{"formula": "trigonal UBi2O6", "sg": "P-3m1, trigonal", "case": "+1% biaxial strain in the (0001) plane", "xc": "DSH", "computed Eg (direct) [eV]": 3.766}
{"formula": "rhombohedral La2Te2S", "sg": "R-3m, rhombohedral", "case": "+3% biaxial strain in the (0001) plane, other dimensions held", "xc": "PBE0-1/3", "computed Eg (direct) [eV]": 3.248}
{"formula": "BaGa2Se4", "sg": "Cccm", "case": "+2.25% biaxial strain in the (010) plane", "xc": "DD-r²SCANH", "computed Eg (direct) [eV]": 3.493}
{"formula": "rhombohedral In6GaN7", "sg": "R3, rhombohedral", "case": "+1.2% uniaxial strain along [1-100]", "xc": "r²SCAN", "remark": "doubtful: the gap is so narrow that the bands may be crossed or inverted", "computed Eg (direct) [eV]": 0.043}
{"formula": "monoclinic Pb5SnS5Se", "sg": "Pm, monoclinic", "case": "-2% uniaxial strain along [100]", "xc": "MS-PBEl", "computed Eg (direct) [eV]": 0.262}
{"formula": "YScTl2Se4", "sg": "P2/m", "xc": "LDA (VWN)", "computed Eg (direct) [eV]": 0.773}
{"formula": "M-type lutetium orthotantalate", "sg": "C2/c, monoclinic", "case": "+1% biaxial strain in the (001) plane, other dimensions held", "xc": "SCAN", "computed Eg (direct) [eV]": 4.721}
{"formula": "rhombohedral PbCd3Te4", "sg": "R3m, rhombohedral", "xc": "SCAN+rVV10", "computed Eg (direct) [eV]": 1.144}